When a Zn atom (bonded to 4 O; 3.12 Å from the defect) at an O vacancy (charge 0; the missing O was bonded to 2 In and 2 Zn; nearest metals In at 1.6 Å, In at 1.9 Å, Zn at 2.4 Å, Zn at 3.1 Å and Ga at 3.6 Å) in amorphous InGaZnO4 with a low mass density of 5.53 g cm⁻³ is calculated with LAK on r2SCAN geometries (remark: such values missed their lab check; a learned potential made the glass; the sign means little, as η is near 1), the zinc-67 quadrupolar coupling C_Q is -25.7 MHz.